First-principles data

crystal; space group; functional; result
FeNiP; P-62m; DFT-r2SCAN; "largest atomic magnetic moment 2.63 Bohr magnetons; μ_0M_s 0.00 T; absolute spin polarisation at the Fermi level 0.0 %; energy gain of the FM state over the most stable alternative spin configuration -65 meV per magnetic atom"
Co3Sb4O6F6; I-43m; DFT-PBE; "largest atomic magnetic moment 2.46 Bohr magnetons; μ_0M_s 0.00 T; energy gain of the FM state over the most stable alternative spin configuration -68 meV per magnetic atom"
Zr2VGa3; P63/mmc; DFT-r2SCAN; "largest atomic magnetic moment 2.06 Bohr magnetons; μ_0M_s 0.23 T; absolute spin polarisation at the Fermi level 43 %; energy gain of the FM state over the most stable alternative spin configuration 159 meV per magnetic atom"
VSiF6; P-31c; r2SCAN+U; "largest atomic magnetic moment 2.32 Bohr magnetons; μ_0M_s 0.00 T; energy gain of the FM state over the most stable alternative spin configuration -1 meV per magnetic atom"
ZnFe2Se4; I-4; DFT-HSE06; "largest atomic magnetic moment 3.74 Bohr magnetons; μ_0M_s 0.00 T"
LiPdGaF6; P-31c; DFT-PBE; "largest atomic magnetic moment 1.39 Bohr magnetons; μ_0M_s 0.00 T; energy gain of the FM state over the most stable alternative spin configuration -16 meV per magnetic atom"
VFeCo2; Fm-3m; DFT-r2SCAN; "largest atomic magnetic moment 3.13 Bohr magnetons; μ_0M_s 1.64 T; absolute spin polarisation at the Fermi level 41 %; energy gain of the FM state over the most stable alternative spin configuration 119 meV per magnetic atom"
Na5Mn6Sb4As2; Cm; DFT-r2SCAN; "largest atomic magnetic moment 4.08 Bohr magnetons; μ_0M_s 0.00 T; absolute spin polarisation at the Fermi level 0.0 %; energy gain of the FM state over the most stable alternative spin configuration -278 meV per magnetic atom"